CdPa2NpO8 [I-4m2]; r²SCAN; formation energy: -3.42 eV/atom
SnNb3(PO4)6 [No. 146]; r²SCAN; electrons per atom (filled shells, Sn 5s): 0.6; band centre from the valence band top (filled shells, Sn 5s): -12.03 eV; electrons per atom (filled shells, Sn 5p): 0.9; band centre from the valence band top (filled shells, Sn 5p): -8.99 eV; electrons per atom (filled shells, Nb 4d): 2.4; band centre from the valence band top (filled shells, Nb 4d): -7.16 eV
CaAlAs [No. 63]; r²SCAN; interband ε2 (0.5 eV): 3.8; interband ε2 (0.75 eV): 2.2; interband ε2 (1 eV): 2.1; interband ε2 (1.25 eV): 1.9; interband ε2 (1.5 eV): 2.8; interband ε2 (2 eV): 4.9
Pb2B5O9Br [Pnn2]; r²SCAN; calculated least direct gap: 3.95 eV; calculated band gap with spin-orbit coupling: 3.48 eV